DFT results

- (101) surface of α-cristobalite SiO2 with 4.9 Q³ silanols/nm², loss peak (mostly the O-H stretch of OH bonded to Hf and Si) in the infrared difference spectrum (after less before, reacting groups only, field normal to the surface, 20 cm-1 line width) of the step Hf-O-H* + ZnEt2 → Hf-O-ZnEt* + C2H6 (earlier: HfCl4 binds at O-H and loses Cl as HCl, then H2O replaces the grafted group's Cl with OH, releasing HCl (three times)), cell covering 1.6 square nanometres: r²SCAN+rVV10 (remark: not checked against measurements; the product may have lower forms) magnitude of the negative IR difference peak per cell, as the intensity of one line of equal height 14 km/mol
- amorphous InGaZnO4 slab bearing 6.9 OH per square nanometer of surface, loss peak (mostly the O-H stretch of OH bonded to two Zn) in the infrared difference spectrum (after less before, reacting groups only, field normal to the surface, 20 cm-1 line width) of the step O-H* + Si(OEt)4 → O-Si(OEt)3* + EtOH, cell covering 1.2 square nanometres: r²SCAN+rVV10 (remark: not checked against measurements; one small patch, and a learned potential made the glass; the product may have lower forms) magnitude of the negative IR difference peak per cell, as the intensity of one line of equal height 20 km/mol
- β-Si3N4(0001) surface terminated with 6.0 NH2 and 6.0 NH per nm², loss peak (mostly the bend of NH bonded to two Si) in the infrared difference spectrum (after less before, reacting groups only, field normal to the surface, 20 cm-1 line width) of the step Ru(chd)(CO)3 → Ru(chd)(CO)2* + CO (chd = 1,3-cyclohexadiene), cell covering 1.5 square nanometres: r²SCAN+rVV10 (remark: not checked against measurements; the product may have lower forms) magnitude of the negative IR difference peak per cell, as the intensity of one line of equal height 24 km/mol
- otherwise H-covered Ge(110), loss peak (mostly the Ge-H stretch of GeH bonded to three Ge) in the infrared difference spectrum (after less before, reacting groups only, field normal to the surface, 20 cm-1 line width) of the step SiH2Cl2(g) → SiHCl2* + H* (at two bonded surface atoms (bare Ge and bare Ge)), 1.4 nm² cell: r²SCAN+rVV10 (remark: not checked against measurements; the product may have lower forms) magnitude of the negative IR difference peak per cell, as the intensity of one line of equal height 17 km/mol
- uncovered (111) face of iridium, loss peak (mostly the umbrella of CH3 bonded to N) in the infrared difference spectrum (after less before, reacting groups only, field normal to the surface, 20 cm-1 line width) of the step NMe2* + H* → HNMe2 (earlier: HNMe2 dissociates at a bond to H), cell covering 1.0 square nanometres: r²SCAN+rVV10 (remark: not checked against measurements; the product may have lower forms) magnitude of the negative IR difference peak per cell, as the intensity of one line of equal height 1.7 km/mol
- aminated monoclinic HfO2(001) with 3.8 bridging NH2 and 3.8 bridging OH per square nanometre, loss peak (mostly the antisymmetric N-H stretch of NH2 bonded to two Hf) in the infrared difference spectrum (after less before, reacting groups only, field normal to the surface, 20 cm-1 line width) of the step N-H* + HfCl4 → N-HfCl3* + HCl, cell covering 1.1 square nanometres: r²SCAN+rVV10 (remark: not checked against measurements; the product may have lower forms) magnitude of the negative IR difference peak per cell, as the intensity of one line of equal height 3.8 km/mol
- AlN(10-10), with one OH on each top Al and one H on each top N, loss peak (mostly the O-H stretch of weakly hydrogen-bonded OH bonded to Al) in the infrared difference spectrum (after less before, reacting groups only, field normal to the surface, 20 cm-1 line width) of the step O-H* + HfCl4 → O-HfCl3* + HCl, 0.9 nm² cell: r²SCAN+rVV10 (remark: not checked against measurements; the product may have lower forms) magnitude of the negative IR difference peak per cell, as the intensity of one line of equal height 55 km/mol
- otherwise clean Si(001)-(2×1) surface, loss peak (mostly the Si-H stretch of SiH bonded to three Si) in the infrared difference spectrum (after less before, reacting groups only, field normal to the surface, 20 cm-1 line width) of the step H* + H* → H2(g) (at the two atoms of one dimer (Si-H and Si-H)), cell covering 2.4 square nanometres: r²SCAN+rVV10 (remark: not checked against measurements; the product may have lower forms) magnitude of the negative IR difference peak per cell, as the intensity of one line of equal height 24 km/mol
- hydrogen-terminated Si0.5Ge0.5(100) (2×1 reconstruction, one hydrogen atom at each end of every dimer), loss peak (mostly the Si-H stretch of SiH bonded to three Ge) in the infrared difference spectrum (after less before, reacting groups only, field normal to the surface, 20 cm-1 line width) of the step Si-H* + Hf(NEtMe)4 → Si-Hf(NEtMe)3* + HNEtMe, cell covering 1.2 square nanometres: r²SCAN+rVV10 (remark: not checked against measurements; one random arrangement of the alloy; the product may have lower forms) magnitude of the negative IR difference peak per cell, as the intensity of one line of equal height 20 km/mol